Simulation summary

TiNb3Mn4 (space group P4/mmm)
functional: r2SCAN meta-GGA
per-atom electron population of the occupied Ti(3d) states: 2.9
EF-referenced center of mass of the occupied Ti 3d partial DOS: -1.60 eV
per-atom electron population of the occupied Nb(4d) states: 4.3
EF-referenced center of mass of the occupied Nb 4d partial DOS: -2.53 eV
per-atom electron population of the occupied Mn(3d) states: 6.0
EF-referenced center of mass of the occupied Mn 3d partial DOS: -1.51 eV

Mn2Te2Se (space group R-3m)
functional: r2SCAN+rVV10
per-atom electron population of the occupied Se(4p) states: 4.9
EF-referenced center of mass of the occupied Se 4p partial DOS: -3.97 eV